Calculated properties

crystal; method; result
SiHCl3 adsorbed on Si-terminated NiSi2(111); rev-vdW-DF2; "zero-point energy change on adsorption 0.02 eV; net Bader charge on the adsorbate -0.04 e; work function change on adsorption (one adsorbate per 1.15 nm²) -0.34 eV; highest harmonic wavenumber of the adsorbate 2234 cm-1"
AlH3(N(CH3)3) on the Al-terminated Al3Ti(110) surface; rev-vdW-DF2; "zero-point energy change on adsorption 0.02 eV; net Bader charge on the adsorbate -1.18 e; work function change on adsorption (one adsorbate per 1.4 nm²) -1.03 eV; highest harmonic wavenumber of the adsorbate 3055 cm-1"